DFT results

When Pb4HfZrSn2O12 (space group Amm2) (+1% biaxial strain in the (100) plane, other dimensions held) is calculated with PET-OMAD-S (machine-learned potential), the energy relative to the unstrained cell is 2.638 meV/atom and the mean in-plane stress, positive in tension is 2.933 GPa.
We ran SevenNet-0 (machine-learned potential) on PtNi7Ge7Si (space group Cm) (+1.6% biaxial strain in the (001) plane) and found that its energy relative to the unstrained cell is 1.931 meV/atom and its mean in-plane stress, positive in tension is 1.432 GPa.
When rutile-type zirconium oxide (-1.5% biaxial strain in the (001) plane) is calculated with PBEsol, the energy relative to the unstrained cell is 6.574 meV/atom and the mean in-plane stress, positive in tension is -5.283 GPa.
We ran PBEsol on a freestanding sheet of WMo2S6 (+0.8% biaxial strain in its plane) and found that its energy relative to the unstrained cell is 1.741 meV/atom and its mean in-plane stress, positive in tension is 1.375 N/m.
We ran PET-OMAD-S (machine-learned potential) on MgCdF4 (space group Cmmm) (+1.5% biaxial strain in the (010) plane) and found that its energy relative to the unstrained cell is 4.254 meV/atom and its mean in-plane stress, positive in tension is 3.345 GPa.
We ran MACE-MPA-0 (machine-learned potential) on delafossite copper tantalum nitride (+1.2% biaxial strain in the (0001) plane) and found that its energy relative to the unstrained cell is 4.856 meV/atom and its mean in-plane stress, positive in tension is 4.990 GPa.
We ran PBEsol on In2GaAl3P6 (space group Cm) (+2% uniaxial strain along [010], other dimensions held) and found that its energy relative to the unstrained cell is 3.684 meV/atom and its uniaxial stress, positive in tension is 2.706 GPa.
We ran PET-OMAD-S (machine-learned potential) on 4H-germanium (-1% biaxial strain in the (0001) plane) and found that its energy relative to the unstrained cell is 2.164 meV/atom and its mean in-plane stress, positive in tension is -1.554 GPa.
When AlCu (space group R-3m) (+2.4% uniaxial strain along [0001], other dimensions held) is calculated with EAM (force field), the energy relative to the unstrained cell is 5.339 meV/atom and the uniaxial stress, positive in tension is 5.386 GPa.
When WMo3S4Se4 (space group P3m1) (-2.4% biaxial strain in the (0001) plane) is calculated with PBE+D3(BJ), the energy relative to the unstrained cell is 18.26 meV/atom and the mean in-plane stress, positive in tension is -6.691 GPa.
When PtPdNi2 (space group C2/m) (+2% uniaxial strain along [100]) is calculated with EAM (force field), the energy relative to the unstrained cell is 3.165 meV/atom and the uniaxial stress, positive in tension is 3.888 GPa.
When Ge7Si3 (space group R3m) (+1.5% uniaxial strain along [0001]) is calculated with GFN1-xTB (tight binding), the energy relative to the unstrained cell is 1.840 meV/atom and the uniaxial stress, positive in tension is 1.638 GPa.
When aluminium sulphide (space group R-3c) (+3% biaxial strain in the (0001) plane) is calculated with SevenNet-l3i5 (machine-learned potential), the energy relative to the unstrained cell is 18.58 meV/atom and the mean in-plane stress, positive in tension is 5.408 GPa.
We ran MACE-MPA-0 (machine-learned potential) on Pb3CdSn2Te6 (space group Amm2) (-3% biaxial strain in the (100) plane, other dimensions held) and found that its energy relative to the unstrained cell is 20.86 meV/atom and its mean in-plane stress, positive in tension is -3.672 GPa.
When MgZnO2 (space group Pmn21) (+1.6% biaxial strain in the (001) plane, other dimensions held) is calculated with PET-MAD-S 1.6 (machine-learned potential), the energy relative to the unstrained cell is 5.698 meV/atom and the mean in-plane stress, positive in tension is 4.678 GPa.
We ran PET-OMAD-S (machine-learned potential) on InAlO3 (space group P63/mmc) (-1% biaxial strain in the (10-10) plane) and found that its energy relative to the unstrained cell is 2.069 meV/atom and its mean in-plane stress, positive in tension is -3.059 GPa.
We ran LDA on HfTi3AlN3 (space group P-3m1) (+0.5% uniaxial strain along [0001]) and found that its energy relative to the unstrained cell is 0.240 meV/atom and its uniaxial stress, positive in tension is 1.743 GPa.
We ran LDA on hexagonal YFO (space group P63/mmc) (+4.5% biaxial strain in the (0001) plane, other dimensions held) (remark: not the ground state; doubtful) and found that its energy relative to the unstrained cell is 41.74 meV/atom and its mean in-plane stress, positive in tension is 12.23 GPa.
When WMoSe4 (space group P-6m2) (+1% biaxial strain in the (0001) plane) is calculated with rev-vdW-DF2, the energy relative to the unstrained cell is 2.552 meV/atom and the mean in-plane stress, positive in tension is 2.080 GPa.
We ran PBE on Pb2TeS (space group P4/mmm) (+3.6% shear strain between [110] and [001]) and found that its energy relative to the unstrained cell is 1.947 meV/atom and its shear stress is 0.550 GPa.
When rutile TiO2 (space group P42/mnm) (+3.6% biaxial strain in the (001) plane, other dimensions held) is calculated with r²SCAN, the energy relative to the unstrained cell is 33.92 meV/atom and the mean in-plane stress, positive in tension is 13.89 GPa.
We ran PBE on LaYSc2O6 (space group P-6m2) (+3% uniaxial strain along [1-100], other dimensions held) and found that its energy relative to the unstrained cell is 8.252 meV/atom and its uniaxial stress, positive in tension is 6.250 GPa.
When SnSi7 (space group R3) (-1.5% biaxial strain in the (11-20) plane) is calculated with GFN1-xTB (tight binding), the energy relative to the unstrained cell is 4.821 meV/atom and the mean in-plane stress, positive in tension is -2.537 GPa.
When In3AlNSb3 (space group Pmm2) (+1% biaxial strain in the (001) plane) is calculated with PET-OMat-S (machine-learned potential), the energy relative to the unstrained cell is 1.104 meV/atom and the mean in-plane stress, positive in tension is 0.608 GPa.
We ran PET-MAD-S 1.6 (machine-learned potential) on a freestanding sheet of HfNbSe4 (+1% uniaxial strain in its plane, at right angles to a shortest lattice vector, other dimensions held) and found that its energy relative to the unstrained cell is 0.777 meV/atom and its uniaxial stress, positive in tension is 0.647 N/m.
When Ti3CrCN3 (space group Cm) (-1% uniaxial strain along [001]) is calculated with CHGNet 0.3.0 (machine-learned potential), the energy relative to the unstrained cell is 0.491 meV/atom and the uniaxial stress, positive in tension is -1.727 GPa.
We ran GFN1-xTB (tight binding) on Sn2GeSi (space group R3m) (-3% uniaxial strain along [0001], other dimensions held) and found that its energy relative to the unstrained cell is 7.708 meV/atom and its uniaxial stress, positive in tension is -2.864 GPa.
We ran r2SCAN+rVV10 on MgGeSn2N4 (space group C2) (+3% shear strain between [001] and [010]) and found that its energy relative to the unstrained cell is 1.641 meV/atom and its shear stress is 1.191 GPa.
We ran PET-OMat-S (machine-learned potential) on MnFe2CoNi8 (space group Pmm2) (+1.2% uniaxial strain along [010]) and found that its energy relative to the unstrained cell is 0.812 meV/atom and its uniaxial stress, positive in tension is 1.965 GPa.
When Pt2Ni2GeSi3 (space group Pm) (+1.5% uniaxial strain along [010], other dimensions held) is calculated with PET-OMat-S (machine-learned potential), the energy relative to the unstrained cell is 1.765 meV/atom and the uniaxial stress, positive in tension is 2.716 GPa.
We ran EAM (force field) on Ni2AgCu3 (space group Pm) (+1.2% biaxial strain in the (001) plane) and found that its energy relative to the unstrained cell is 1.837 meV/atom and its mean in-plane stress, positive in tension is 1.863 GPa.
We ran EAM (force field) on Ta7Co6 μ phase (+1.5% shear strain between [0001] and [11-20]) and found that its energy relative to the unstrained cell is 0.237 meV/atom and its shear stress is 0.348 GPa.